Computed values

Within LAK on r²SCAN geometries, an O atom (bonded to 1 Ga and 2 Zn; 2.49 Å from the defect) at an O vacancy holding one H (charge -1; as H on metal; the missing O was bonded to 2 Ga and 1 Zn; nearest metals Ga at 1.9 Å, Zn at 1.9 Å, Ga at 2.4 Å, Zn at 3.2 Å and Ga at 3.3 Å) in amorphous ternary oxide containing gallium and zinc in a mole ratio of 1 to 1 (remark: such values missed their lab check; a learned potential made the glass; metals trap two of the electrons, and in HSE06 such forms are almost never as stable as charge +1) is found to have a NQCC C_Q for ¹⁷O of -3.80 MHz.
An O atom (bonded to 3 In and 1 Zn at 2.10 to 2.28 Å) (the higher in coupling of 2 such) in amorphous In-Zn oxide (In:Zn = 1:1) (defect-free, quenched sample 1) was studied in HSE06 on r²SCAN geometries (remark: such values missed their lab check; a learned potential made the glass), where its NQCC C_Q for ¹⁷O equals -2.43 MHz.
Within r²SCAN, an O atom (bonded to 3 In and 1 Zn; 3.63 Å from the defect) at an O vacancy (charge 0; the missing O was bonded to 1 In, 1 Ga and 1 Zn; nearest metals Ga at 1.4 Å, In at 1.8 Å, Zn at 2.0 Å, In at 3.6 Å and In at 3.8 Å) in amorphous In-Ga-Zn oxide (In:Ga:Zn = 2:1:1) (remark: such values missed their lab check; a learned potential made the glass) is found to have a NQCC C_Q for ¹⁷O of 3.20 MHz and an electric field gradient asymmetry parameter of 0.80.
Within r²SCAN, an O atom (bonded to 1 In, 1 Ga and 1 Zn; 2.78 Å from the defect) at an O vacancy holding one H (charge -1; as H on metal; the missing O was bonded to 3 In and 1 Ga; nearest metals Ga at 1.5 Å, Zn at 1.9 Å, Ga at 2.2 Å, Zn at 3.2 Å and Ga at 3.3 Å) in InGaZnO4 in the amorphous phase (remark: such values missed their lab check; a learned potential made the glass; metals trap two of the electrons, and in HSE06 such forms are almost never as stable as charge +1) is found to have a NQCC C_Q for ¹⁷O of 5.24 MHz and an electric field gradient asymmetry parameter of 0.28.
An O atom (of a hydroxyl; neighbours Ga at 2.01 Å (which has 5 O), Ga at 2.07 Å (5 O); H at 0.974 Å; 0.97 Å from the defect) at interstitial H (charge +1; as a hydroxyl; nearest metals Ga at 2.5 Å, Ga at 2.6 Å, Ga at 2.6 Å, Ga at 3.2 Å and Ga at 3.3 Å) in Ga2O3 in the amorphous phase was studied in LAK on r²SCAN geometries (remark: such values missed their lab check; a learned potential made the glass), where its NQCC C_Q for ¹⁷O equals -5.97 MHz and its electric field gradient asymmetry parameter equals 0.20.
Within r²SCAN with semicore states, an O atom (bonded to 2 In and 1 Ga at 1.79 to 2.12 Å) in amorphous ternary oxide containing indium and gallium in a mole ratio of 3 to 1 (defect-free, quenched sample 2) (remark: such values missed their lab check; a learned potential made the glass) is found to have a NQCC C_Q for ¹⁷O of 4.58 MHz.
Within r²SCAN, an O atom (bonded to 2 In and 2 Zn; 3.41 Å from the defect) at an O vacancy (charge +2; the missing O was bonded to 3 In and 1 Zn; nearest metals In at 2.0 Å, In at 2.2 Å, In at 2.6 Å, Zn at 2.8 Å and Zn at 2.9 Å) in amorphous ternary oxide containing indium and zinc in a mole ratio of 1 to 3 (remark: such values missed their lab check; a learned potential made the glass; includes a lasting rearrangement of the glass) is found to have a NQCC C_Q for ¹⁷O of 3.47 MHz and an electric field gradient asymmetry parameter of 0.70.
An O atom (bonded to 3 In and 1 Ga; 2.65 Å from the defect) at an O vacancy (charge +2; the missing O was bonded to 3 In; nearest metals In at 2.4 Å, In at 2.6 Å, In at 2.9 Å, In at 2.9 Å and Zn at 3.2 Å) in amorphous In-Ga-Zn-O (In:Ga:Zn = 10:1:1) was studied in HSE06 on r²SCAN geometries (remark: such values missed their lab check; a learned potential made the glass), where its NQCC C_Q for ¹⁷O equals 3.73 MHz.
Within LAK on r²SCAN geometries, an O atom (bonded to 1 In and 3 Zn; 3.35 Å from the defect) at interstitial H (charge +1; as a hydroxyl; nearest metals In at 2.3 Å, Zn at 2.5 Å, In at 2.6 Å, Zn at 3.0 Å and In at 3.1 Å) in amorphous In-Ga-Zn-O (In:Ga:Zn = 2:1:3) (remark: such values missed their lab check; a learned potential made the glass) is found to have a NQCC C_Q for ¹⁷O of -2.14 MHz.
Within LAK on r²SCAN geometries, an O atom (bonded to 2 In, 1 Ga and 1 Zn; 3.86 Å from the defect) at interstitial H (charge +1; as a hydroxyl; nearest metals Zn at 2.2 Å, Zn at 2.6 Å, In at 2.6 Å, In at 2.7 Å and In at 2.8 Å) in amorphous In-Ga-Zn-O (In:Ga:Zn = 4:2:3) (remark: such values missed their lab check; a learned potential made the glass) is found to have a NQCC C_Q for ¹⁷O of -2.14 MHz.
Within LAK on r²SCAN geometries, an O atom (bonded to 4 Zn; 2.31 Å from the defect) at interstitial H (charge +1; as a hydroxyl; nearest metals Zn at 2.3 Å, Zn at 2.4 Å, Zn at 2.5 Å, Zn at 2.7 Å and Zn at 2.7 Å) in amorphous ternary oxide containing gallium and zinc in a mole ratio of 1 to 5 (remark: such values missed their lab check; a learned potential made the glass; includes a lasting rearrangement of the glass) is found to have a NQCC C_Q for ¹⁷O of -1.90 MHz.
Within HSE06 on r²SCAN geometries, an O atom (bonded to 3 In and 1 Zn; 3.21 Å from the defect) at interstitial H (charge +1; as a hydroxyl; nearest metals Zn at 2.3 Å, Ga at 2.4 Å, Zn at 2.7 Å, In at 2.8 Å and Ga at 2.9 Å) in amorphous In-Ga-Zn-O (In:Ga:Zn = 3:1:2) (remark: such values missed their lab check; a learned potential made the glass) is found to have a NQCC C_Q for ¹⁷O of 2.10 MHz.
An O atom (bonded to 2 In and 2 Zn; 3.64 Å from the defect) at an O vacancy holding two H (charge +2; as one H on metal and a hydroxyl; the missing O was bonded to 3 In and 1 Zn; nearest metals Zn at 1.9 Å, In at 2.1 Å, In at 2.2 Å, In at 2.4 Å and In at 3.6 Å) in amorphous In-Ga-Zn-O (In:Ga:Zn = 4:1:1) was studied in LAK on r²SCAN geometries (remark: such values missed their lab check; a learned potential made the glass), where its NQCC C_Q for ¹⁷O equals 2.02 MHz.
An O atom (bonded to 1 In and 4 Zn; to 1 In and 3 Zn without the defect; 3.25 Å from the defect) at interstitial H (charge -1; as a hydroxyl; nearest metals Zn at 2.3 Å, Zn at 2.6 Å, Zn at 2.6 Å, Zn at 2.6 Å and Zn at 2.7 Å) in amorphous ternary oxide containing indium and zinc in a mole ratio of 1 to 2 was studied in HSE06 on r²SCAN geometries (remark: such values missed their lab check; a learned potential made the glass; it may ionize in a larger cell; metals trap two of the electrons, and in HSE06 such forms are almost never as stable as charge +1; the sign means little, as η is near 1), where its NQCC C_Q for ¹⁷O equals 2.32 MHz.
An O atom (bonded to 1 In and 2 Zn; to 1 In and 3 Zn without the defect; 2.92 Å from the defect) at an O vacancy holding two H (charge +2; as one H on metal and a hydroxyl; the missing O was bonded to 1 In and 3 Zn; nearest metals Zn at 1.9 Å, Zn at 2.2 Å, In at 2.3 Å, Zn at 2.8 Å and Zn at 3.1 Å) in amorphous In-Zn oxide (In:Zn = 1:5) was studied in HSE06 on r²SCAN geometries (remark: such values missed their lab check; a learned potential made the glass), where its NQCC C_Q for ¹⁷O equals 3.94 MHz.
Within HSE06 on r²SCAN geometries, an O atom (of a hydroxyl; neighbours In at 2.13 Å (which has 6 O), In at 2.18 Å (6 O), In at 2.25 Å (6 O); H at 0.975 Å; 0.98 Å from the defect) at interstitial H (charge +1; as a hydroxyl; nearest metals In at 2.4 Å, In at 2.5 Å, In at 2.6 Å, Ga at 3.1 Å and In at 3.1 Å) in amorphous In-Ga-Zn-O (In:Ga:Zn = 3:1:1) (remark: such values missed their lab check; a learned potential made the glass) is found to have a NQCC C_Q for ¹⁷O of -5.49 MHz and an electric field gradient asymmetry parameter of 0.15.